## CBr4 (I-42m, #121)
HSE06+D3 results
electron effective mass: 1.43 m_e

## cubic CaSiO3 perovskite (Pm-3m), -2.25% biaxial strain in the (001) plane
AM05 results
electron effective mass: 0.40 m_e

## C3H6Cl6Si3 (P-1, #2), at 1 gigapascals
rev-vdW-DF2 results
remark: doubtful
electron effective mass: 2.57 m_e

## Ca2PH (P4/nmm, #129)
PBEsol results
electron effective mass: 0.62 m_e

## Cd2Mg3S3Se2 (Imm2)
BEEF-vdW results
electron effective mass: 0.20 m_e

## AlAuS2 (P4_2/m, #84)
r2SCAN results
electron effective mass: 0.57 m_e

## C3H9BrSn (P21/m)
HSE06+D3 results
electron effective mass: 0.55 m_e

## Bi2Ba5OSe (P4/mmm, #123), with the lattice vectors of Ba5Bi2OTe
TASK results
electron effective mass: 0.32 m_e

## C18H14O2Se2 (P-1, #2), (010) biaxial strain, ε = +1.5%
HSE06+D3(BJ) results
electron effective mass: 1.27 m_e

## BaZrTi2O7 (C2)
r2SCAN results
remark: doubtful: two programs disagree under PBEsol
electron effective mass: 2.12 m_e

## Ga2TeS (R3m), -3% uniaxial strain along [1-100]
r2SCAN+D3(BJ) results
remark: doubtful
electron effective mass: 0.19 m_e

## HgLiRbTe2 (I-4m2, #119)
r2SCAN results
electron effective mass: 0.14 m_e

## Cs3Cl2Br (P-3m1, #164)
TPSS results
electron effective mass: 0.40 m_e

## ordered Cs0.5Na0.5ZnP (P4mm, #99)
PBEsol+SOC results
electron effective mass: 0.11 m_e

## CrAgKO4 (I-4, #82)
vdW-DF-C09 results
electron effective mass: 1.31 m_e

## Mg2Zn4Se5Te (Cm)
LDA results
electron effective mass: 0.10 m_e

## CSe2 (P4_2/mnm, #136)
TM results
remark: doubtful
electron effective mass: 1.06 m_e

## δ-VPO5, uniaxial [001] strain of -1%
r2SCAN+D3(BJ) results
electron effective mass: 2.85 m_e

## Ga2Al5Sb7 (R3m)
r2SCAN results
electron effective mass: 0.12 m_e

## Al2ScLaO6 (P4/mmm, #123), at 9 gigapascals
r2SCAN+rVV10 results
electron effective mass: 0.77 m_e

## VNbO5 (Cc, #9), uniaxial [010] strain of +3%
LAK results
remark: doubtful
electron effective mass: 1.91 m_e

## rhombohedral AlBiO3, (10-10) biaxial strain, ε∥ = +2%, ε⊥ = 0
PBEsol results
electron effective mass: 0.40 m_e

## CdGeO3 (R-3c, #167)
r2SCAN+D3(BJ) results
electron effective mass: 0.21 m_e

## ZnO (P3m1), +2.4% uniaxial strain along [11-20], other dimensions held
r2SCAN results
electron effective mass: 0.18 m_e
lab value: unstrained ZnO (P63mc): electron mass 0.27 m_e (mean value)